{"compound": "an extra F atom in amorphous Mo2C", "system": "mean over cells, no tunneling", "method": "PBEsol + harmonic transition-state theory on rescaled r2SCAN geometries and vibrations", "remark": "not checked against measurements; a most stable site has a host atom moved to another place, and a lower one may have been missed; an unconverged hop may be higher; a site's energy may be too low, if the glass itself settled; for H in metallic glasses such barriers are mostly above the measured ones; a learned potential made the glass; may be off by several orders of magnitude", "log₁₀(D/m² s⁻¹) at 25 °C": -42.8, "log₁₀(D/m² s⁻¹) at 100 °C": -35.6, "log₁₀(D/m² s⁻¹) at 400 °C": -22.8}